1. HF₂⁻/NH₄⁺ attack on the Si–N bond of Si(OSiH₃)₂(NH₂)–NHSiH₃ (SiON cluster model) in water, 3 extra explicit H2O, [preassociated etchant] = 1 M, associative mechanism: ωB97M-V/SMD//B3LYP-D4 (remark: this method missed its lab check) electronic energy of the third intermediate relative to the separated reactants (adduct) -120.6 kJ/mol, electronic energy of the fourth transition state relative to the separated reactants (Si-N breaks) -87.0 kJ/mol, electronic energy of the product complex relative to the separated reactants -127.2 kJ/mol
2. amorphous In-Ga oxide (In:Ga = 3:1), 18 Ga atoms, defect-free, quenched sample 6: r2SCAN meta-GGA (remark: not checked against measurements; a learned potential made the glass) mean initial-state Ga 1s binding-energy shift (of the 10 bonded to 4 O, relative to the mean of all) 0.04 eV, mean initial-state Ga 1s binding-energy shift (of the 6 bonded to 5 O, relative to the mean of all) 0.07 eV
3. a-In–Ga–Zn–O with cation ratio In:Ga:Zn = 2:1:1, O atom (bonded to 2 In, 1 Ga and 1 Zn; 2.37 Å from the defect) at an O vacancy holding one H (charge -1; as H on metal; the missing O was bonded to 3 In and 1 Zn; nearest metals Zn at 1.7 Å, In at 1.9 Å, In at 2.0 Å, In at 2.4 Å and Ga at 3.7 Å): LAK on r2SCAN geometries (remark: such values missed their lab check; a learned potential made the glass; it may ionize in a larger cell; metals trap two of the electrons, and in HSE06 such forms are almost never as stable as charge +1; the sign means little, as η is near 1) quadrupole coupling C_Q of ¹⁷O 3.22 MHz
4. H₂O(a) → OH(a) + H(a) on Ir(111) precovered with 1.9 hexafluoroacetylacetonato ligands/nm², 1.61 nm² cell, hfac: hexafluoroacetylacetonate: optB88-vdW//rev-vdW-DF2 (remark: the same calculation in rev-vdW-DF2 missed its lab check on clean surfaces' barriers; the layer rearranges into a higher form than its reference, and a lower one may exist) activation barrier from the adsorbed reactant 1.09 eV, reverse activation barrier from the separately adsorbed products 0.55 eV
5. cleavage of the Si–N bond of Si(NH₂)₂-NH in cyclic Si(NH₂)₂NH(SiH₂NH)₃, a cluster model for silicon nitride, by aqueous OH⁻, 3 additional explicit H₂O, etchant at 1 mol L⁻¹, associative reaction path: r2SCAN-D4/SMD//B3LYP-D4 (remark: this method missed its lab check; the change with temperature is unreliable; ωB97M-V's Si-N barriers are far below those from measured etch rates) log10 of the Eyring rate per bond in s⁻¹ (80 °C, 1 mol/L of etchant) 1.8
6. TaN/o-Hf₀.₅Zr₀.₅O₂/TaN stack in short circuit ((001)-oriented Pca2_1 film, Ta-terminated (111) electrodes), 8 cation planes thick, ordered alloy, rock-salt TaN strained to fit the film, abrupt single-domain model, polarization counted from cubic fluorite, with 1/2 N added for each outermost cation at its top interface, polarized away from the top interface, at the interface that the polarization points toward: r2SCAN+rVV10 (remark: not checked against measurements; an electrode reconstructed) areal density of contacts from the film's O to the electrode's Ta 10.1 per nm², shortest length of contacts from the film's O to the electrode's Ta 2.00 Å, mean length of contacts from the film's O to the electrode's Ta 2.13 Å, areal density of contacts from the film's Zr to the electrode's Ta 15.1 per nm², shortest length of contacts from the film's Zr to the electrode's Ta 2.90 Å, mean length of contacts from the film's Zr to the electrode's Ta 3.31 Å
7. Ni₃Al (trinickel aluminide) (Pm-3m), Br at a vacancy trap on the Ni sublattice, Br coordinated by 8 Ni and 4 Al: r2SCAN meta-GGA (remark: run without spin, though r2SCAN would give the crystal moments) shortest Br-Ni distance 2.51 Å, shortest Br-Al distance 2.71 Å, distance of Br from the nearest ideal Ni site (a vacated one) 0.00 Å
8. rearranged form of α-cristobalite SiO2(101) with NH2, after replacing 1.2 NH2 per nm² by F, reaction NH2(surface) + HF(g) → F(surface) + NH3(g), 1.63 nm² cell: HSE06//r2SCAN+rVV10 (remark: not checked against measurements; the surface is metastable, as it has a lower form) mean reaction energy (from zero up to this coverage) -0.87 eV, mean reaction energy (from 0.6 per nm² up to this coverage) -0.91 eV
9. an extra S atom in amorphous TiSi, in one cell, at the highest saddle of the easiest endless path, with nearby atoms Ti 2.26, Si 2.29, Ti 2.33, Ti 2.39, Ti 2.51, Ti 2.83 Å away, without zero-point energy: r2SCAN meta-GGA (remark: not checked against measurements; for H in metallic glasses such barriers are mostly above the measured ones; a learned potential made the glass) activation energy of permeation (per atom, from triplet S2 gas) 0.64 eV
10. Cl_Co at the Si-terminated CoSi₂(111)/Ru(0001) coincidence interface, most strongly compressed Co site, area per solute 0.86 nm², surface cells matched 7:13, θ = 5.2°, ε(Ru) = 2% and 2%: r2SCAN meta-GGA (remark: not checked against measurements; an idealized interface, with no sites tried inside the Ru; the solute relaxes over 1 Å off that site) segregation energy from a substitutional site in bulk CoSi2 (negative if bound) 0.32 eV
11. Ni(CO)4 adsorbed on Ni/Si-terminated NiSi(111) precovered with 5.2 Cl per nm², 1.16 nm² cell: rev-vdW-DF2 (remark: this method missed its lab check on clean surfaces; an adsorbed state may be short-lived) adsorption energy (negative if bound) -0.36 eV
12. amorphous HfO2 on monolayer WSe2, Hf atom (bonded to 5 O at 1.96 to 2.16 Å; 2.2 Å from the defect's centre; 2.1 Å into the amorphous HfO2 from the interface) at an O vacancy (charge +2; 4.2 Å into the amorphous HfO2 from the interface) in a stack: HSE06 ΔSCF on HSE06+D3(BJ) geometries (remark: atoms' shifts narrowly missed their lab check; one small model of the interface; atoms move off their sites; the frozen core made Hf's shifts 21% too large in test molecules) core-level Hf 4f binding-energy shift (relative to the same atom without the defect) 0.66 eV